Calculated properties

OFR2 gives Pt2Mo-type MoNi2 (space group Immm) a magnetization M of 0.00 μ_B/atom.